DFT results

According to r²SCAN+rVV10, the strontium magnesium phosphide SrMg2P2 in P-3m1 has a rigidity modulus of 46 GPa and a Young modulus of 109 GPa.
At the r²SCAN level, the silver zinc gallium sulfide AgZn2GaS4 in Pmn2_1 shows a rigidity modulus of 28 GPa and a Young modulus of 75 GPa.
At the r²SCAN level, B2 ThSb shows a rigidity modulus of 39 GPa and a Young modulus of 102 GPa.
At the GGA-PBEsol level, intermetallic Hf5Ga3 in I4/mcm shows a rigidity modulus of 69 GPa and a Young modulus of 175 GPa.
According to r²SCAN, intermetallic Zr3V4Fe2 in P-1 has a rigidity modulus of 47 GPa and a Young modulus of 124 GPa.
According to r²SCAN, B2 Lu1 O6 Sc1 in R-3 has a rigidity modulus of 77 GPa and a Young modulus of 201 GPa.
According to r²SCAN, alpha-Li3BN2 has a rigidity modulus of 52 GPa and a Young modulus of 126 GPa.
At the r²SCAN level, the sodium aluminum selenide NaAlSe2 in I4/mcm shows a rigidity modulus of 12 GPa and a Young modulus of 32 GPa.
According to r²SCAN, the nickel gallium germanide Ni2GaGe3 in C222_1 has a rigidity modulus of 71 GPa and a Young modulus of 179 GPa.
According to GGA-PBEsol, BaCr2As2 in I4/mmm has a rigidity modulus of 34 GPa and a Young modulus of 87 GPa.
According to r²SCAN, Ag3 As1 O4 in P-3m1 has a rigidity modulus of 17 GPa and a Young modulus of 48 GPa.
According to r²SCAN, K2HgSnSe4 in I-42m has a rigidity modulus of 13 GPa and a Young modulus of 33 GPa.
According to r²SCAN, intermetallic Fe3Co in P4/mmm has a rigidity modulus of 106 GPa and a Young modulus of 270 GPa.
At the r²SCAN+U level, CrMoF6 in R-3 shows a rigidity modulus of 31 GPa and a Young modulus of 70 GPa.
According to r²SCAN, cubic BaF2 has a rigidity modulus of 26 GPa and a Young modulus of 68 GPa. As measured, it has a shear modulus of 25 GPa and a Young's modulus of 65.6 GPa (295 K, Hill average of single-crystal elastic constants).
At the r²SCAN+rVV10 level, β-SeO2 in Pmc2_1 shows a rigidity modulus of 18 GPa and a Young modulus of 45 GPa.
According to r²SCAN+U, α-Gd2Mo3O12 has a rigidity modulus of 33 GPa and a Young modulus of 86 GPa.
At the r²SCAN level, the zinc cobalt oxide Zn2Co3O8 in P6_3mc shows a rigidity modulus of 69 GPa and a Young modulus of 184 GPa.
At the r²SCAN+rVV10 level, Mg6 O8 Si1 in Fm-3m shows a rigidity modulus of 123 GPa and a Young modulus of 295 GPa.
According to r²SCAN, intermetallic Li2La2Co15 in R-3m has a rigidity modulus of 37 GPa and a Young modulus of 102 GPa.
According to r²SCAN+rVV10, chalcopyrite CuGaTe2 has a rigidity modulus of 28 GPa and a Young modulus of 73 GPa. When it is measured, the Young's modulus is 60.4 GPa (chalcopyrite, ultrasound).
At the r²SCAN level, the strontium copper oxide SrCu2O2 in I4_1/amd shows a rigidity modulus of 29 GPa and a Young modulus of 79 GPa.
At the r²SCAN level, the titanium molybdenum carbide Ti2MoC2 in C2/m shows a rigidity modulus of 99 GPa and a Young modulus of 254 GPa.
At the r²SCAN level, the calcium yttrium selenide Ca5Y3Se8 in R-3m shows a rigidity modulus of 41 GPa and a Young modulus of 101 GPa.